DFT results

## Ga2PdRhTi2 (No. 187)
r²SCAN results
V_zz at the Ti nucleus: -0.29 ×10²¹ V/m²
asymmetry parameter η of the Ti EFG tensor: 0.00
unsigned quadrupole coupling constant (QCC) of Ti: 1.75 MHz
highest-frequency Ti NQR line: 0.375 MHz
V_zz at the Rh nucleus: 9.23 ×10²¹ V/m²
asymmetry parameter η of the Rh EFG tensor: 0.00

## MnHf6P2 (No. 189)
r²SCAN results
V_zz at the Mn nucleus: 3.19 ×10²¹ V/m²
asymmetry parameter η of the Mn EFG tensor: 0.02
unsigned quadrupole coupling constant (QCC) of Mn: 25.4 MHz
highest-frequency Mn NQR line: 7.62 MHz
V_zz at the P nucleus: -0.30 ×10²¹ V/m²
asymmetry parameter η of the P EFG tensor: 0.17

## TcCu2CsI8 (No. 12)
r2SCAN+U+rVV10 results
convex hull distance ΔE_hull: 68 meV/atom
calculated density: 5.21 g/cc
E_form (SOC): -0.473 eV atom⁻¹

## RuCeBa2O6 (No. 225)
r²SCAN results
V_zz at the Ba nucleus: -1.78 ×10²¹ V/m²
asymmetry parameter η of the Ba EFG tensor: 0.00
unsigned quadrupole coupling constant (QCC) of Ba: 10.2 MHz
highest-frequency Ba NQR line: 5.09 MHz
V_zz at the Ru nucleus: -15.0 ×10²¹ V/m²
asymmetry parameter η of the Ru EFG tensor: 0.00

## Co3S8 (No. 148)
r²SCAN results
single-crystal elastic constant C11: 178 GPa
single-crystal elastic constant C12: 68.3 GPa
single-crystal elastic constant C13: 53.4 GPa
single-crystal elastic constant C33: 199 GPa
single-crystal elastic constant C44: 78.5 GPa
single-crystal elastic constant C14: -0.4 GPa

## Fe6Si (No. 166)
r²SCAN results
ρ × λ (worst axis): 13.0 ×10⁻¹⁶ Ω m²
spin polarization P of the electric current: 68 %

## BaPdAs (P-6m2)
r2SCAN+rVV10 results
remark: metallic, and in good metals electrons carry most of the heat
electronic thermal conductivity at room temperature from the Wiedemann–Franz law (r2SCAN): 23 W/(m K)
K/μ: 2.48
P-wave velocity V_P: 3.92 km s⁻¹
sound velocity v_T (shear mode): 2.01 km s⁻¹
average sound speed v_avg: 2.25 km s⁻¹
θ_D: 227 K
minimum lattice thermal conductivity κ_min: 0.51 W/(m K)

## Pd9Nb2Y (No. 139)
r²SCAN results
formation energy: -0.56 eV atom⁻¹

## Ti5Ba4KO14F (No. 123)
r²SCAN results
formation energy: -3.34 eV atom⁻¹

## Ba2I3Br (No. 12)
r2SCAN+rVV10 results
mean Bader atomic volume of barium: 29.0 Å^3
mean Bader atomic volume of iodine: 56.9 Å^3
mean Bader atomic volume of bromine: 40.2 Å^3

## Rb6I2BrCl2 (C2/m)
r2SCAN+rVV10 results
V/N: 45.6 Å³ per atom

## TaNiP (Pnma)
r²SCAN results
single-crystal elastic constant C44: 117 GPa
single-crystal elastic constant C55: 108 GPa
single-crystal elastic constant C66: 128 GPa

## ScBaS2F (No. 123)
r²SCAN results
occupation n_5p per Ba atom: 6.0
centre of gravity of the occupied Ba 5p states with respect to the top of the valence band: -12.20 eV
occupation n_3d per Sc atom: 1.4
centre of gravity of the occupied Sc 3d states with respect to the top of the valence band: -3.31 eV
occupation n_3p per S atom: 5.1
centre of gravity of the occupied S 3p states with respect to the top of the valence band: -1.79 eV

## PuNaRbBr6 (No. 163)
r2SCAN+rVV10 results
effective mass of electrons in the (001) plane: 26 m_0

## Ga2Ni3Y (No. 65)
r²SCAN results
V_zz at the Y nucleus: 8.54 ×10²¹ V/m²
asymmetry parameter η of the Y EFG tensor: 0.14
V_zz at the Ga nucleus: 6.72 ×10²¹ V/m²
asymmetry parameter η of the Ga EFG tensor: 0.40
unsigned quadrupole coupling constant (QCC) of Ga: 27.8 MHz
highest-frequency Ga NQR line: 14.3 MHz

## C10H12BN3O2 (No. 7)
r2SCAN+rVV10 results
effective mass of conduction electrons along a direction inclined 2° to the reciprocal lattice vector a*: 1.7 m_0
electron effective mass along a direction 2° from [001]: 6.0 m_0
effective electron mass in the b direction: 23 m_0

## HfSe (No. 187)
r²SCAN results
mean Bader atomic volume of hafnium: 16.1 Å^3
mean Bader atomic volume of selenium: 22.6 Å^3

## GaIn2La6 (No. 189)
r²SCAN results
fractional change in magnetic moment per fractional change in volume: 0.79
bulk modulus (K): 40.7 GPa

## C11H6AgNO4 (P-1)
r2SCAN+rVV10 results
first-neighbor distance r(O–H): 1.03 Å
first-neighbor distance r(C–H): 1.08 Å
first-neighbor distance r(C–O): 1.23 Å
first-neighbor distance r(C–N): 1.32 Å
NN C–C separation: 1.37 Å
first-neighbor distance r(Ag–N): 2.28 Å

## perovskite-type Rh3YB (No. 221)
r²SCAN results
T_MFA: 120 K
Curie-Weiss temperature θ_CW: 120 K
bandwidth of the spin-wave dispersion: 485 meV

## SnCl4·5H2O (No. 15)
r2SCAN+rVV10 results
electron DOS mass m_de: 0.87 m_0
effective density of states for electrons at room temperature: 2e+19 per cm³
E_CB2 − E_CB1: 0.52 eV
hole effective mass: 14 m_0
hole density-of-states effective mass: 16 m_0
effective density of states for holes at room temperature: 1.6e+21 per cm³

## CuCs3Cl5 (No. 72)
r2SCAN+rVV10 shifted to the HSE06 gap results
calculated energy difference ΔE (absorption onset minus band gap): 0.05 eV
E_onset (direct absorption, α = 10/μm): 3.57 eV
absorption coefficient at 589 nm from direct transitions: 0.00 per μm
ideal solar conversion efficiency of a 0.5 micron thick PV cell without phonon-assisted absorption: 12.7 %

## Sn2Ba3N2 (No. 11)
r2SCAN+rVV10 results
R(450 nm): 33 %
R(550 nm): 32 %
R(633 nm): 35 %
R(650 nm): 34 %

## Sn2InSr2 (No. 128)
r²SCAN results
R(450 nm): 52 %
R(550 nm): 50 %
R(633 nm): 53 %
R(650 nm): 54 %

## SnPd9Hf2 (No. 123)
r²SCAN results
mean Bader atomic volume of hafnium: 12.4 Å^3
mean Bader atomic volume of palladium: 16.6 Å^3
mean Bader atomic volume of tin: 15.9 Å^3

## PtCuSbSe3 (No. 19)
r²SCAN results
first-neighbor distance r(Cu–Se): 2.37 Å
first-neighbor distance r(Pt–Se): 2.44 Å
first-neighbor distance r(Sb–Se): 2.69 Å

## TiMgCs2S4 (No. 70)
r2SCAN+rVV10 results
energy separation between the two highest valence bands: 0.00 eV

## AlGa2RuBa (No. 123)
r²SCAN results
formation energy: -0.51 eV atom⁻¹

## PtBiTeO6 (No. 163)
r²SCAN results
density of electronic states at ε_F: 0.20 per eV per atom

## ScAcO2S (No. 99)
r²SCAN results
occupation n_2p per O atom: 4.8
centre of gravity of the occupied O 2p states with respect to the top of the valence band: -2.20 eV
occupation n_3p per S atom: 4.7
centre of gravity of the occupied S 3p states with respect to the top of the valence band: -1.14 eV

## CoLi2Na2TeO6 (No. 5)
r2SCAN+U results
electron DOS mass m_de: 0.55 m_0
effective density of states for electrons at room temperature: 1e+19 per cm³
energy offset of the next same-spin conduction band: 0.99 eV
hole effective mass: 6.0 m_0
hole density-of-states effective mass: 9.2 m_0
effective density of states for holes at room temperature: 6.9e+20 per cm³

## AuPd3O6 (No. 65)
r²SCAN results
unscreened free-electron (Drude) plasma energy: 2.19 eV
minimum unscreened ħω_p over polarizations: 1.96 eV
lowest volume plasmon energy E_p: 8.62 eV
solar absorptance α_s (opaque): 55 %
T_vis of a 10 nm film: 32 %
hyperbolic window width: 0.04 eV